Simulation summary

LAK on r²SCAN geometries run on amorphous In-Ga oxide (In:Ga = 3:1), 54 In atoms, defect-free, quenched sample 7 (remark: such values missed their lab check, which had only other elements; a learned potential made the glass) finished: site-averaged absolute value of C_Q for ¹¹⁵In (all In sites) = 214 MHz, ⟨abs(C_Q)⟩ of ¹¹⁵In over the 3 sites with 4 In–O bonds each = 271 MHz, ⟨abs(C_Q)⟩ of ¹¹⁵In over the 16 sites with 5 In–O bonds each = 212 MHz, ⟨abs(C_Q)⟩ of ¹¹⁵In over the 32 sites with 6 In–O bonds each = 212 MHz, ⟨abs(C_Q)⟩ of ¹¹⁵In over the 3 sites with 7 In–O bonds each = 180 MHz
LAK on r²SCAN geometries run on a-InZnO (In:Zn = 2:1), 48 In atoms, pristine, quenched model 4 (remark: such values missed their lab check, which had only other elements; a learned potential made the glass) finished: site-averaged absolute value of C_Q for ¹¹⁵In (all In sites) = 200 MHz, ⟨abs(C_Q)⟩ of ¹¹⁵In over the 25 sites with 5 In–O bonds each = 221 MHz, ⟨abs(C_Q)⟩ of ¹¹⁵In over the 20 sites with 6 In–O bonds each = 172 MHz